cobalt at the coincidence-lattice interface between Ru(0001) and the N-terminated (000-1) face of wurtzite-structure AlN (one solute atom per 0.76 nm², matched at 4:3 surface cells, rotated by 30°, AlN strained by 0.5% and 0.5%) was studied in RPBE (remark: not checked against measurements; an idealized interface, with no sites tried inside the AlN), where its min E_seg vs. substitutional solute in bulk Ru (E_seg < 0: segregation favored) equals -0.29 eV.
Nb/N co-doped SrTiO3 perovskite (1 Nb replacing Ti and 1 N replacing O per 8 f.u.) (lowest arrangement found, stress-free, space group P1, pseudocubic axes a ≤ b ≤ c) was studied in r²SCAN+rVV10 (remark: this method missed its lab check; the cell is polar, so this may be a frozen ferroelectric's response; omits the quantum motion that keeps real SrTiO3 non-polar), where its frequency of the soft mode polarized along a equals 37 cm⁻¹, its frequency of the b-polarised soft phonon equals 37 cm⁻¹, its ω_soft (E ∥ c) equals 226 cm⁻¹, its soft-mode fraction of the ionic dielectric constant along a equals 0.19, its soft-mode fraction of the ionic dielectric tensor component ε_ion,bb equals 0.21 and its soft-mode fraction of the ionic dielectric constant along c equals 0.37.
the net ALD reaction TiBr4(g) + 4 SiH4(g) → TiSi2(s) + 8 H2(g) + 2 SiBr2(g) was studied in ωB97M-V with measured sublimation enthalpies and rev-vdW-DF2's formation energy of the solid (remark: this method missed its lab check), where its ΔH(298 K) of reaction equals 1.44 eV.
Within PBEsol ΔSCF on r²SCAN geometries, N-site O in GaN (charge +1, atom: N with 4 Ga at 1.92 to 1.96 Å, 3.2 Å from the defect) (remark: such values missed their lab check) is found to have a ΔEB(N 1s) relative to the perfect crystal of 0.48 eV.
The 16 O atoms (those within 4 Å of the defect) at an O vacancy holding one H (charge -1; as H on metal; the missing O was bonded to 1 In and 2 Zn; nearest metals Zn at 1.6 Å, Zn at 1.9 Å, In at 2.0 Å, Zn at 3.0 Å and Zn at 3.1 Å) in amorphous In-Ga-Zn-O (In:Ga:Zn = 1:1:2) was studied in DFT-r2SCAN (remark: not checked against measurements; a learned potential made the glass; it may ionize in a larger cell; metals trap two of the electrons, and in HSE06 such forms are almost never as stable as charge +1; without the cell's charged background, about 0.2 eV higher per unit of positive charge), where its site-averaged initial-state O 1s CLBE shift relative to the same sites without the defect equals -0.11 eV.
the gas-phase ion-pair formation e⁻ + SiMe2(CF3) → SiMe2⁺ + CF3⁻ + e⁻ was studied in PBE0-D3(BJ)//ωB97X-D3(BJ) (remark: not checked against measurements), where its thermodynamic threshold (T = 0 K) equals 8.81 eV.
Within transition-state theory on r²SCAN+rVV10, phenol adsorbed on bare Cu(111) (0.88 nm² cell, gas at 10 Pa) is found to have a log10 θ_mol,eq (fractional, non-reactive) at 250 °C of -3.6.
the gas-phase reaction CuCl(PMe3) → CuCl + PMe3 was studied in a collision-limit estimate on PBE0-D3(BJ) (remark: not checked against measurements), where its log10 of the upper-bound first-order rate constant (s⁻¹) in the high-pressure limit at 200 °C equals -6.9, its log10 of the upper-bound first-order rate constant (s⁻¹) in the high-pressure limit at 300 °C equals -2.6 and its log10 of the upper-bound first-order rate constant (s⁻¹) in the high-pressure limit at 400 °C equals 0.4.
a T-phase (P42/nmc) ZrO2 (110) film with 6 layers of metal ions and vacuum on both sides (indexed on a 3.6 × 3.6 × 5.2 Å cell, with 1 × (O added as a peroxide) on each face per 26 Å² cell) was studied in r²SCAN on r²SCAN+rVV10 geometries (remark: not checked against measurements; it may have no barrier to the lower form; only metastable), where its surface energy σ (mean of both faces, relative to the crystal and free O2 at 0 K) equals 1.80 J/m^2, its relative energy (references: bulk monoclinic P21/c and free O2, 0 K) equals 575.9 meV per cation, its chemisorption energy per O from O2 as a peroxo species on the bare film (negative when favoured) equals -0.118 eV and its unsigned vacuum potential jump ΔV_vac between opposite faces equals 0.00 eV.
the H-transfer step from adsorbed CH3CHCHC to the Ru(10-15) surface, CH3CHCHC* → CH3CCHC* + H* was studied in optB88-vdW//rev-vdW-DF2 (remark: not checked against measurements), where its energy of reaction with all species adsorbed separately equals -0.35 eV.
Within r²SCAN+rVV10, pseudomorphic Pt on monolayer WSe2 is found to have a lattice mismatch strain with respect to the film's own fcc (111) (positive for a film in tension) of 18.9 %.
one He atom on free-standing monolayer 1H-WS2 with two S vacancies, one in each face and as close as they can be (in its physisorption well) was studied in r²SCAN+rVV10, where its d⊥ from the sheet midplane equals 3.90 Å, its in-plane offset d∥ relative to the defect center equals 0.08 Å, its net Bader charge of helium equals -0.01 e, its nearest-neighbor distance from guest He to sheet W equals 4.21 Å, its nearest-neighbor distance from guest He to sheet S equals 3.80 Å and its maximum atomic displacement Δr_max within the membrane equals 0.00 Å.
Within PBE0-D3(BJ)/SMD//B3LYP-D4, the reaction of SiHF2(SiH3) with H2O in water to give SiHF2(OH) and SiH4 (undissociated molecules at 1 mol/L in pure water, no explicit solvent) (remark: checked against only a few measurements) is found to have a free energy of reaction ΔGr (T = 25 °C) of -116.3 kJ/mol.
The reaction N-H* + HfI4 → N-HfI3* + HI on AlN(0001) with a mixed 3:1 NH2:NH3 termination, one group on every top Al atom (1.00 nm² cell) was studied in r²SCAN+rVV10 (remark: the polar slab has an unscreened field), where its final-state (FS) bond length of the new Hf–N bond equals 2.01 Å.
the abstraction reaction Zn(C2H5)2 + H → Zn(CH3CH)(C2H5) + H2 in the gas phase was studied in CCSD(T)//ωB97X-D3(BJ) (remark: the same calculation in ωB97M-V missed its lab check on activation energies; its basis overbinds saddles with such heavy atoms, so the barrier is probably too low), where its H(TS) − H(separated reactants) at 298 K on the doublet (S = 1/2) surface equals 21.2 kJ/mol.
The reaction SiCl2(g) + Cl* → SiCl3* (insertion in a surface bond) at a surface Si atom on Cl-covered Si(001)-2×1, strained by +1.5% in its plane (2.44 nm² cell) was studied in transition-state theory on HSE06-D3(BJ)//r²SCAN+rVV10 (remark: not checked against measurements), where its log10 of the gas-surface reaction rate in s⁻¹ per free site at a reactant gas pressure of 1 Torr and 400 °C equals 1.0, its log10 of the gas-surface reaction rate in s⁻¹ per free site at a reactant gas pressure of 1 Torr and 600 °C equals 1.1, its log10 of the gas-surface reaction rate in s⁻¹ per free site at a reactant gas pressure of 1 Torr and 800 °C equals 1.3, its log10 of the gas-surface reaction rate in s⁻¹ per free site at a reactant gas pressure of 1 Torr and 1000 °C equals 1.3, its log10 k (s⁻¹) for barrier crossing from the adsorbed state, 400 °C equals 9.3 and its log10 k (s⁻¹) for barrier crossing from the adsorbed state, 600 °C equals 9.8.